Computed values

With r2SCAN meta-GGA, we obtain for Mg$_{2}$GeO$_{4}$ (Imma) a crystal density of 4.26 g/cc and a cohesive energy of the solid of 5.18 eV per atom. Experiment gives Mg2GeO4 (olivine, Pnma) a density of 4.04 g/cm³. Calculations on TlBiO3 (Pna21) with r2SCAN meta-GGA yield a crystal density of 10.00 g/cc, a formation energy with respect to competing phases of 28 meV per atom and a cohesive energy of the solid of 3.58 eV per atom. With r2SCAN meta-GGA, we obtain for Ni2RhAu2Zn3Ga (I4mm) a crystal density of 11.97 g/cc, a formation energy with respect to competing phases of 29 meV per atom, a cohesive energy of the solid of 3.52 eV per atom and a D(E$_{F}$) of 0.30 per eV per atom. Calculations on CsTa16C8P4Se8 (P-6m2) with r2SCAN meta-GGA yield a crystal density of 9.47 g/cc, a formation energy with respect to competing phases of -1 meV per atom, a cohesive energy of the solid of 6.93 eV per atom and a D(E$_{F}$) of 0.26 per eV per atom. With r²SCAN+U, we obtain for V$_{3}$MgO$_{4}$ (I4/mmm) a crystal density of 5.04 g/cc and a formation energy with respect to competing phases of 18 meV per atom. With r2SCAN meta-GGA, we obtain for ZrHfSr$_{2}$S$_{6}$ (P2$_{1}$/c) a crystal density of 4.50 g/cc, a formation energy with respect to competing phases of 6 meV per atom and a cohesive energy of the solid of 5.43 eV per atom. With r²SCAN+rVV10, we obtain for Sn$_{2}$MnVSb$_{2}$ (F222) a crystal density of 7.93 g/cc, a formation energy with respect to competing phases of 106 meV per atom, a cohesive energy of the solid of 3.55 eV per atom and a D(E$_{F}$) of 0.45 per eV per atom. Calculations on LiHg$_{30}$CmSe$_{8}$S$_{24}$ (Cm) with r²SCAN+rVV10 yield a crystal density of 7.58 g/cc, a formation energy with respect to competing phases of 58 meV per atom and a cohesive energy of the solid of 2.23 eV per atom. Calculations on Al7Sb3Te7 (R3) with r²SCAN+rVV10 yield a crystal density of 4.32 g/cc and a cohesive energy of the solid of 3.43 eV per atom. With r2SCAN meta-GGA, we obtain for YSb3Si4As16Te12 (P1) a crystal density of 4.64 g/cc, a formation energy with respect to competing phases of 6 meV per atom and a cohesive energy of the solid of 3.06 eV per atom. With r²SCAN+rVV10, we obtain for BeMgTe$_{2}$ (P4$_{1}$2$_{1}$2) a crystal density of 4.20 g/cc, a formation energy with respect to competing phases of 88 meV per atom and a cohesive energy of the solid of 3.33 eV per atom. Calculations on ThLa$_{4}$O$_{5}$Te$_{3}$ (P4/nmm) with r2SCAN meta-GGA yield a crystal density of 7.13 g/cc, a formation energy with respect to competing phases of 28 meV per atom and a cohesive energy of the solid of 6.49 eV per atom. Calculations on Ru$_{3}$Sr$_{5}$H$_{16}$ (Imm2) with r2SCAN meta-GGA yield a crystal density of 4.29 g/cc, a formation energy with respect to competing phases of 53 meV per atom and a cohesive energy of the solid of 3.32 eV per atom. Calculations on Be$_{5}$CuZr$_{3}$ (P-62m) with MS2 yield a crystal density of 5.11 g/cc and a D(E$_{F}$) of 0.60 per eV per atom. Calculations on Cd$_{4}$Ir$_{9}$Co$_{2}$Ta$_{3}$ (Cmmm) with r2SCAN meta-GGA yield a crystal density of 16.91 g/cc, a formation energy with respect to competing phases of 131 meV per atom, a cohesive energy of the solid of 6.02 eV per atom and a D(E$_{F}$) of 0.42 per eV per atom. Calculations on Ca3HfZn10 (Immm) with r2SCAN meta-GGA yield a crystal density of 5.99 g/cc, a formation energy with respect to competing phases of 73 meV per atom, a cohesive energy of the solid of 2.17 eV per atom and a D(E$_{F}$) of 0.38 per eV per atom.